We ran HSE on a sheet of Sb2 Se1 Te2 (remark: doubtful) and found that its electron affinity (EA) is 4.72 eV.
When CoPtPd2Si4 (space group Pm) (+1% uniaxial strain along [010]) is calculated with LDA, the D(E) averaged from about 0.2 eV below to about 0.2 eV above E_F is 0.280 states/eV per atom.
We ran GGA-PBEsol on Cs6AuCuO2 (space group P-6m2) (+1% biaxial strain in the (0001) plane) (remark: doubtful) and found that its c-axis lattice parameter is 6.950 Å and its out-of-plane strain normal to (0001) is -0.198 %.
When Ga1 In1 Se6 Y2 (space group P-6m2) is calculated with MACE-MPA-0+D3(BJ) (machine-learned potential), the V/N is 27.2 Å^3/atom.
When As2 In7 N2 P3 (space group Cm) is calculated with LDA, the V/N is 22.3 Å^3/atom.
We ran GW (G0W0 from PBE) on Ba1 O6 Sr1 Ti2 (space group R3m) (-1% biaxial strain in the (0001) plane) and found that its calculated band gap E_g is 3.48 eV. Experiment gives Ba0.5Sr0.5TiO3 (alloy, Pm-3m) an optical gap of 3.96 eV (film).
We ran revPBE on TaO2 (space group Pa-3) (remark: doubtful: it includes the strain energy of another functional's geometry) and found that its enthalpy of formation is -2.12 eV atom⁻¹.
When LiAlPBr (space group R3m) is calculated with PBEsol+SOC, the D(E) averaged from about 0.2 eV below to about 0.2 eV above E_F is 0.288 states/eV per atom and the average electron speed at the Fermi level is 2.429 10⁵ m/s.